Task: estimate the r2SCAN+rVV10, from the optical spectrum result for La<sub>2</sub>Sb (I4/mmm, no. 139).
Answer: plasma energy of the free electrons 3.06 eV

Task: estimate the r2SCAN, with independent particles result for InHgNa (Pnma, no. 62).
Answer: film's extinction coefficient k at 365 nm 3.04 and film's refractive index n at 365 nm 1.33